Calculated properties

Task: estimate the TASK result for Al2B3N4Sb in Imm2.
Answer: density of states within about 0.2 eV of the Fermi level 0.090 states/eV per atom

Task: estimate the PBEsol+SOC result for MoNbNiTa in F-43m.
Answer: density of states within about 0.2 eV of the Fermi level 1.125 states/eV per atom

Q: What does TASK give for AgGeP in R3m (using the NaGeP cell parameters)?
A: The density of states within about 0.2 eV of the Fermi level is 0.119 states/eV per atom.

Task: estimate the HSE06+D3(BJ) result for niobium(IV) sulfide in R-3m (pressure: 0.5 GPa).
Answer: density of states within about 0.2 eV of the Fermi level 0.451 states/eV per atom and mean Fermi velocity 5.716 10⁵ m/s

Task: estimate the SCAN+rVV10 result for C4MoTa4 in I4/m.
Answer: density of states within about 0.2 eV of the Fermi level 0.228 states/eV per atom

Q: What does rSCAN give for HfScZn2 in Fm-3m (using the HfTiZn2 cell parameters)?
A: The density of states within about 0.2 eV of the Fermi level is 0.794 states/eV per atom and the mean Fermi velocity is 2.719 10⁵ m/s.

Q: What does AM05 give for ordered Pd2Ge0.5Si0.5 in P4/mmm (remark: doubtful)?
A: The density of states within about 0.2 eV of the Fermi level is 0.365 states/eV per atom.

Q: What does WC give for L21 Ag2InSc?
A: The density of states within about 0.2 eV of the Fermi level is 0.403 states/eV per atom and the mean Fermi velocity is 6.161 10⁵ m/s.

Q: What does r²SCAN+SOC give for Hf2ZnGa3 in R-3m?
A: The density of states within about 0.2 eV of the Fermi level is 0.370 states/eV per atom.

Q: What does r2SCAN give for RhTi3Zn2 in P4mm?
A: The density of states within about 0.2 eV of the Fermi level is 0.593 states/eV per atom, the shear modulus (Hill average) is 59.86 GPa, the Young's modulus (Hill average) is 157.2 GPa, the elastic constant C11 is 179.6 GPa, the elastic constant C12 is 130.8 GPa and the elastic constant C13 is 120.6 GPa.

Task: estimate the r²SCAN+D4 result for Al2Ga3N2Sb3 in R3m.
Answer: density of states within about 0.2 eV of the Fermi level 0.202 states/eV per atom

Q: What does optB88-vdW give for Al2HfMg in P4/mmm?
A: The density of states within about 0.2 eV of the Fermi level is 0.282 states/eV per atom and the mean Fermi velocity is 7.676 10⁵ m/s.

Task: estimate the r2SCAN result for Cd2CuTi6 in Fmmm (+2.25% [010] uniaxial strain, lateral dimensions fixed).
Answer: density of states within about 0.2 eV of the Fermi level 0.766 states/eV per atom

Q: What does r2SCAN give for Pt5Sn in P-62m?
A: The density of states within about 0.2 eV of the Fermi level is 0.729 states/eV per atom.

Q: What does rSCAN give for MgYAuGa in F-43m (remark: doubtful)?
A: The density of states within about 0.2 eV of the Fermi level is 0.320 states/eV per atom and the mean Fermi velocity is 8.806 10⁵ m/s.

Task: estimate the LDA result for VZn2Al in P4/mmm (on the lattice of NbZn2Al).
Answer: density of states within about 0.2 eV of the Fermi level 0.390 states/eV per atom and mean Fermi velocity 3.922 10⁵ m/s

Q: What does HSE06 give for Si2TiW in P21/m?
A: The density of states within about 0.2 eV of the Fermi level is 0.229 states/eV per atom.

Task: estimate the PBEsol result for MoSiTi in P4/nmm.
Answer: density of states within about 0.2 eV of the Fermi level 0.667 states/eV per atom

Q: What does r²SCAN+SOC give for PdTa in P4/mmm?
A: The density of states within about 0.2 eV of the Fermi level is 0.742 states/eV per atom.

Q: What does r2SCAN give for Hf2SbTi in P4/mmm?
A: The density of states within about 0.2 eV of the Fermi level is 0.736 states/eV per atom, the mean Fermi velocity is 3.276 10⁵ m/s, the spin polarisation near the Fermi level is 1.48 %, the largest spin moment on one atom is 1.111 μB, the Drude plasma energy (mean over directions) is 3.550 eV and the Drude plasma energy (in the basal plane) is 3.065 eV.

Task: estimate the rSCAN result for V4NiZn in P4/mmm.
Answer: density of states within about 0.2 eV of the Fermi level 0.929 states/eV per atom

Task: estimate the SOGGA result for TaTiNb4Si4 in P4/m (+1% biaxial strain in the (001) plane).
Answer: density of states within about 0.2 eV of the Fermi level 0.568 states/eV per atom, energy relative to the unstrained cell 3.317 meV/atom and mean in-plane stress, positive in tension 3.742 GPa

Q: What does LDA give for CN3V2Zr2 in Cmmm?
A: The density of states within about 0.2 eV of the Fermi level is 0.540 states/eV per atom.

Task: estimate the SCAN result for Ni2SiTi in P63/mmc (using the ScNi2Si cell parameters).
Answer: density of states within about 0.2 eV of the Fermi level 0.845 states/eV per atom